With DFT (r2SCAN), we obtain for tungsten diffusing by the vacancy mechanism in niobium diboride (P6/mmm, hexagonal) (on the Nb sublattice, in a pair with one Nb vacancy) a Bader charge of W (at the transition state) of 0.89 e, a magnetic moment of W (at the transition state) of 0 μB, a relaxation volume (at the transition state) of 1.6 Å³, a shortest W-B distance (at the transition state) of 2.26 Å and a shortest W-Nb distance (at the transition state) of 2.59 Å.

Calculations on bismuth replacing magnesium in MgSe4Zn3 (P-43m, cubic) (ordered alloy) with hybrid DFT (HSE06) yield a distance from the Bi atom to its nearest neighbour, Se (charge +1) of 2.77 Å, a displacement of the Bi atom from the lattice site (charge +1) of 0.00 Å, a distance from the Bi atom to its nearest neighbour, Se (charge 0) of 2.77 Å and a displacement of the Bi atom from the lattice site (charge 0) of 0.68 Å.

With HSE06 on r2SCAN geometries, we obtain for an O atom (bonded to 2 In, 1 Ga and 1 Zn at 1.90 to 2.28 Å) in a-In–Ga–Zn–O with cation ratio In:Ga:Zn = 3:1:1 (defect-free, melt-quenched sample 6) (remark: such values missed their lab check; a learned potential made the glass; the sign means little, as η is near 1) a quadrupole coupling C_Q of ¹⁷O of 2.06 MHz.

With rev-vdW-DF2, we obtain for the surface reaction Ti(N(CH3)2)4(a) → Ti(N(CH3)2)3(a) + N(CH3)2(a) on Si-terminated C54-TiSi2(111) with a preadsorbed H density of 13.2 nm⁻² (simulation cell of 1.82 nm² in the surface plane) (remark: this method missed its lab check on clean surfaces' barriers; the layer has a lower arrangement that the search missed; the surface itself rearranges; counts from the reactant's rearranged layer; the top may be too high, as its layer is in a higher form than the reactant's; the search may have missed a lower arrangement of the layer; may include a further rebuilding of the surface) an energy of the transition state less that on the clean surface, both relative to the gas of 1.25 eV.

With r2SCAN+rVV10, we obtain for a ferroelectric Pca2_1 Hf0.5Zr0.5O2(001) film sandwiched between O-terminated RuO2(100) electrodes under short-circuit conditions (8 cation planes thick, ordered alloy, rutile RuO2 strained to fit the film, abrupt single-domain model, polarization counted from cubic fluorite, with 1/2 O added for each outermost cation at its top interface, polarized toward the top interface) (remark: not checked against measurements; sensitive to spin in the reference capacitor; the reference film became distorted at an interface) a shift of the top interface's electron barrier from the stoichiometric interface's of 1.95 eV.

Calculations on the ligand transfer F* + Zn(C2H5)2 → C2H5* + ZnF(C2H5), which hands C2H5 to a top Al atom (originally bonded to 2 O and 2 F) on non-crystalline Al2O3 with 7.2 F atoms per square nanometre (lateral cell area of 1.11 nm²) with transition-state theory on rev-vdW-DF2//r2SCAN+rVV10 (remark: r2SCAN+rVV10 missed its lab check on barriers; one patch of a glass that a learned potential made; the products lie above the transition state; the surface is metastable, as it has a lower form) yield a log10 of the rate of crossing the barrier in s⁻¹ (from the gas at 1 Torr, per free site, 150 °C) of 0.4, a log10 of the rate of crossing the barrier in s⁻¹ (from the gas at 1 Torr, per free site, 250 °C) of 0.2, a log10 of the rate of crossing the barrier in s⁻¹ (from the gas at 1 Torr, per free site, 350 °C) of 0.2, a log10 of the rate constant of crossing the barrier in s⁻¹ (from the adsorbed state, 150 °C) of 6.6, a log10 of the rate constant of crossing the barrier in s⁻¹ (from the adsorbed state, 250 °C) of 7.7 and a log10 of the rate constant of crossing the barrier in s⁻¹ (from the adsorbed state, 350 °C) of 8.4.

Calculations on the reaction ZrCpCl3* + H* → ZrCl3* + CpH* on Si-terminated ZrSi2(021) (axes c < a < b) with RPBE//rev-vdW-DF2 (remark: this method puts whole depositions too far uphill) yield a reaction energy (each species adsorbed separately) of 0.36 eV.

Calculations on an O atom (neighbours Ga at 1.84 Å (which has 4 O), In at 2.05 Å (3 O), In at 2.19 Å (5 O); 1.9 Å from the defect) at an O vacancy with one H 3.4 Å away (charge 0; as H on metal; the missing O was bonded to 3 In and 1 Ga; the metals nearest to the vacant site are In at 1.6 Å, Ga at 2.2 Å, In at 2.3 Å, In at 3.3 Å and Ga at 3.6 Å) in amorphous indium gallium oxide with an atomic In:Ga ratio of 1:1 with HSE06 on r2SCAN geometries (remark: not checked against measurements; a learned potential made the glass; this form is never the stable one in HSE06) yield an isotropic ¹⁷O hyperfine coupling of -35.5 MHz, a principal ¹⁷O hyperfine value (smallest in size) of -20.8 MHz, a principal ¹⁷O hyperfine value (middle in size) of -21.2 MHz and a principal ¹⁷O hyperfine value (largest in size) of -64.4 MHz.

With a mean-field microkinetic model on optB88-vdW//rev-vdW-DF2 (worse than guessing on published processes), we obtain for thermal ALD of ZrAl3 on Al-terminated D023-ZrAl3(110) from ZrCl4, then AlH3(N(CH3)3) (doses: 10 Pa for 2 s then 100 Pa for 10 s, with 5 s purges) (remark: this model missed its lab check; some by-products' volatility is assumed; the cycles deposit an excess of the co-reactant's metal, off the film's composition; the co-reactant alone keeps depositing its own metal) a net Al growth per cycle (200 °C) of 5.4e+06 atoms/nm² and a net Zr growth per cycle (200 °C) of 0.23 atoms/nm².

With HSE06-D3(BJ)//r2SCAN+rVV10, we obtain for the reaction H(g) + CH3* → CH4(g) (abstraction by a radical) at a surface Si atom at a step's edge on otherwise H-terminated 4H-SiC(000-1) with bilayer steps (Si-H at a neighbouring site, 2.62 nm² periodic surface cell) (remark: not checked against measurements) an adsorption energy before reaction (negative if bound) of -0.05 eV, a reaction energy (from the separated reactants to the adsorbed products, before desorption) of -1.16 eV and a desorption energy of the gaseous product of 0.17 eV.

With DFT (r2SCAN), we obtain for an In atom (bonded to 6 O; to 5 O without the defect; 1.99 Å from the defect) at an O vacancy (charge +2; the missing O was bonded to 2 In and 1 Ga; nearest metals In at 2.0 Å, Ga at 2.1 Å, In at 2.7 Å, Zn at 3.1 Å and Ga at 3.1 Å) in amorphous In-Ga-Zn oxide (In:Ga:Zn = 4:1:1) (remark: such values missed their lab check, which had only other elements; a learned potential made the glass) a quadrupole coupling C_Q of ¹¹⁵In of 145 MHz and a field-gradient asymmetry η of 0.53.

Calculations on V_O with added N near the a-ZrO2/a-SiO2 interface (at a depth of 0.3 Å in amorphous ZrO2 from interface 1) with hybrid DFT (HSE06) (remark: one site in one model; a lower structure may be missing; not checked against measurements) yield a passivation reaction energy (negative if exothermic) exchanging atoms with N2 molecules (Fermi level at mid-gap of amorphous ZrO2) of 0.77 eV and a passivation reaction energy (negative if exothermic) from NH3, releasing 3/2 H2 (Fermi level at mid-gap of amorphous ZrO2) of 1.88 eV.

Calculations on AbC/AbC-stacked PtSSe over SnS2 (S, Pt and Se planes from the bottom up) (sites labeled bottom to top, uppercase for anions and lowercase for cations, strained to the same lattice parameter) with HSE06 on r2SCAN+rVV10 geometries (remark: not checked against measurements) yield a valence band maximum relative to the vacuum above (at 0.28 of the way from Γ to K) of -5.960 eV, a share of the valence band maximum on layer 1 from the bottom of 15 %, a share of the valence band maximum on layer 2 from the bottom of 85 %, a conduction band minimum relative to the vacuum above (at M) of -4.271 eV, a share of the conduction band minimum on layer 1 from the bottom of 95 % and a share of the conduction band minimum on layer 2 from the bottom of 5 %.

Calculations on an As vacancy in the core of a perfect screw dislocation in gallium monoarsenide (F-43m, cubic) (Burgers vector 1/2⟨110⟩, line along ⟨110⟩, core structure: glide set, reconstructed with a double period, one defect per 16.0 Å of line) with DFT (r2SCAN) (remark: this method missed its lab check in Si) yield a binding energy to the dislocation (positive if they attract, Fermi level at mid-gap, charge -1 at the core and +1 in the bulk) of 2.11 eV, a binding energy to the dislocation (positive if they attract, charge +1) of 1.72 eV, a binding energy to the dislocation (positive if they attract, charge 0) of 2.04 eV, a binding energy to the dislocation (positive if they attract, charge -1) of 2.30 eV and a binding energy to the dislocation (positive if they attract, charge -3) of 2.19 eV.

With r2SCAN+rVV10, we obtain for the band of the bend of CH bonded to two C and Ru (mixed with the C-C stretch of CH bonded to two C and Ru; the 3rd highest in wavenumber of 6 such; 2 modes per cell) at the reacting site after the step RuCp2 → Ru(C5H5)* + C5H5* on clean Ir(111) surface (lateral cell size 1.0 nm²) (remark: not checked against measurements; the product may have lower forms) an infrared intensity (per cell, field normal to the surface) of 0.5 km/mol.

Calculations on a Ga atom (neighbours O at 1.87, 1.94, 1.99, 2.02 and 2.07 Å; nearest metal Ga at 2.86 Å; 1.95 Å from the defect) at an O vacancy with one H 2.5 Å away (charge 0; as H on metal; the missing O was bonded to 1 In and 3 Ga; the metals nearest to the vacant site are Ga at 1.8 Å, Ga at 2.0 Å, Ga at 2.3 Å, In at 2.6 Å and Ga at 3.2 Å) in amorphous indium gallium oxide with an atomic In:Ga ratio of 1:2 with DFT (r2SCAN) (remark: a learned potential made the glass; this form is never the stable one in HSE06) yield a net s spin on the atom (in its PAW sphere) of 0.012 electrons, a net p spin on the atom (in its PAW sphere) of 0.016 electrons and a net d spin on the atom (in its PAW sphere) of 0.008 electrons.

Calculations on the reaction Ge-Ge + CH3OH → Ge-OCH3 + H-Ge of one molecule with one Ge-Ge bond in amorphous GeSe (lowest found in a search over such bonds) with r2SCAN on r2SCAN+rVV10 geometries (remark: barely checked against measurements; a learned potential made the glass; probably about 0.2 eV too low, to judge by coupled cluster on molecules; a higher saddle may lie on the way) yield a transition-state energy (relative to the free gas and the empty glass) of 1.62 eV.

With rev-vdW-DF2, we obtain for Si2Cl6 adsorbed on Si-terminated CoSi2(111) precovered with 5.4 Co per nm² (1.12 nm² cell) a net Bader charge on the adsorbate of -0.13 e, a work function change on adsorption of -0.67 eV and a highest harmonic wavenumber of the adsorbate of 569 cm-1.

Calculations on an N atom (in C9H17N2Zr; bonded to 2 C and Zr, and to Hf of the surface; one of 2 alike) of the adsorbed product of the step O-H* + ZrCp(NMe2)3 → O-Zr(C5H5)(NMe2)2* + HNMe2 on hydroxylated monoclinic HfO2(-111) surface (2.3 terminal OH/nm², 2.3 bridging OH/nm²) (at a coverage of 0.76/nm²) with PBEsol ΔSCF on r2SCAN+rVV10 geometries (remark: its lab check passed, but had no case like this; the product may have lower forms) yield a core-level N 1s binding energy (from the vacuum level of the adsorbate-free surface, calibrated to one measured line) of 403.18 eV.

With ωB97M-V//r2SCAN+rVV10, we obtain for the etch reaction SnF4(s) + Hacnac(g) → SnF3(acnac)(g) + HF(g) (acnac = 4-iminopent-2-en-2-olate) of bulk SnF4 (I4/mmm) (remark: only r2SCAN+rVV10 has a lab check's verdict) an overall reaction energy per atom removed of 1.26 eV.

Calculations on gaseous AsO2Br (name: bromodioxoarsenic) with binary-encounter-Bethe (BEB) theory on Hartree-Fock orbitals with an ωB97M-V threshold (remark: not checked against measurements) yield a total electron-impact ionization cross section at 12 eV of 0.0130 Å².

With HISS, we obtain for Cl on O's site in amorphous InGaZnO4 (cooled at 270 K/ps) (mean over sites, Fermi level at the conduction band minimum, against ½Cl2 and ½O2) (remark: a learned potential made the glass; not checked against measurements) a formation energy (charge +1) of 2.34 eV.

With DFT (r2SCAN), we obtain for an O atom (bonded to 2 Ga and 2 Zn; 3.98 Å from the defect) at interstitial H (charge -1; as a hydroxyl; nearest metals Zn at 2.3 Å, Zn at 2.4 Å, Zn at 2.6 Å, Ga at 2.8 Å and Ga at 3.5 Å) in a-In–Ga–Zn–O with cation ratio In:Ga:Zn = 1:2:1 (remark: not checked against measurements; a learned potential made the glass; metals trap two of the electrons, and in HSE06 such forms are almost never as stable as charge +1; includes a lasting rearrangement of the glass; without the cell's charged background, about 0.2 eV higher per unit of positive charge; with the core hole its sign may differ) an initial-state O 1s binding-energy shift (relative to its element's mean in the defect-free film) of 0.39 eV and an initial-state O 1s binding-energy shift (relative to the same atom without the defect) of -0.13 eV.

With rev-vdW-DF2, we obtain for (CH3)2NNH2* → CH3N(CH2)NH2* + H* on Rh(111) already carrying 3.0 × 10¹⁴ PF3/cm² (simulation cell of 1.01 nm² in the surface plane) (remark: this method missed its lab check on clean surfaces' barriers; the barrier may be too high, as the path starts above the reactants' lowest state; the layer rearranges into a higher form than its reference, and a lower one may exist; any barrier to entering the layer is left out) an energy of the transition state relative to the gas-phase reactant of -0.92 eV.

With binary-encounter-Bethe (BEB) theory on G0W0 levels//ωB97X-D3(BJ), we obtain for gaseous Ru(Me-amd)2(CO)2 (name: dicarbonylbis(N,N'-dimethylacetamidinato)ruthenium) (remark: not checked against measurements) a peak total electron-impact ionization cross section of 45.6 Å² and an electron energy at the peak of the ionization cross section of 76 eV.

With RPBE//r2SCAN+rVV10, we obtain for the etch step ClF3(g) → ClF2 (on 1 O) + F (on 1 Zr) (ClF3 breaking its Cl-F bond) on pristine (-111) facet of monoclinic-phase ZrO2 (periodic slab with a lateral area of 1.33 nm²) (remark: not checked against measurements) a reaction energy (from the separated reactants to the product) of -0.78 eV and an energy of the same dissociation (from the separated reactants to its lowest product found, which may be bonded otherwise than in the equation) of -1.92 eV.

With HSE06//r2SCAN+rVV10, we obtain for the removal of one surface atom as H2S(g) on monolayer MoS2, after adsorbing 8.6 H per nm² (1.40 nm² cell) (remark: not checked against measurements; a rebuilt layer, which a real surface needn't reach; an upper bound) a removal energy (at the easiest site found, with any ligands taken from the surface) of -1.29 eV.

Calculations on the [Cu(H2PO4)3(H2O)2]⁻ anion in water (square pyramidal, doublet, ligand bound by 3 phosphoryl O, protonated at phosphoryl O ×6; ligand, in any protonation state: phosphate) with B3LYP-D4/C-PCM with no outer waters yield a shortest bond length from Cu to the ligand's phosphoryl O of 1.952 Å, a longest bond length from Cu to the ligand's phosphoryl O of 2.253 Å, a shortest bond length from Cu to water of 2.016 Å and a longest bond length from Cu to water of 2.047 Å.

Calculations on an O atom (bonded to 2 In, 1 Ga and 1 Zn; 2.83 Å from the defect) at an O vacancy holding one H (charge +1; as H on metal; the missing O was bonded to 3 In; nearest metals In at 2.1 Å, In at 2.2 Å, In at 2.6 Å, Ga at 2.7 Å and Ga at 3.2 Å) in a-In–Ga–Zn–O with cation ratio In:Ga:Zn = 2:1:3 with LAK on r2SCAN geometries (remark: such values missed their lab check; a learned potential made the glass; the sign means little, as η is near 1) yield a quadrupole coupling C_Q of ¹⁷O of 1.47 MHz.

With ωB97M-V/SMD//B3LYP-D4, we obtain for the sixth transition state in the aqueous cleavage of the Si-N bond of Si(NH2)3-NH2 (a cluster model of silicon nitride) by H3PO4 (4 further explicit waters, etchant at 1 mol/L, associative path; at this point: Si-N breaks) a Si-N Wiberg bond order (bond to the leaving group) of 0.05, an intrinsic atomic orbital charge on the central Si of 1.82 e and an intrinsic atomic orbital charge on the leaving N of -0.87 e.

Calculations on barium- and tantalum-codoped ZrO2, space group Pbcn (No. 60), cation-site fractions 6.25% Ba and 12.5% Ta (zero external stress, random alloy modelled by one Zr26Ta4Ba2O64 SQS) with DFT (PBEsol) (remark: not checked against measurements) yield a shortest edge of the pseudocubic cell of 4.993 Å, a middle edge of the pseudocubic cell of 5.223 Å and a longest edge of the pseudocubic cell of 5.642 Å.

Calculations on a Sn adatom on Cu(110) with transition-state theory on PBEsol with r2SCAN+rVV10's prefactor (remark: the same calculation in r2SCAN+rVV10 missed its lab check on barriers) yield a rate per path of hopping in the second easiest direction (25 °C) of 6.7e-10 s⁻¹, a rate per path of hopping in the second easiest direction (100 °C) of 1.4e-05 s⁻¹, a rate per path of hopping in the second easiest direction (250 °C) of 1.2 s⁻¹ and a rate per path of hopping in the second easiest direction (400 °C) of 670 s⁻¹.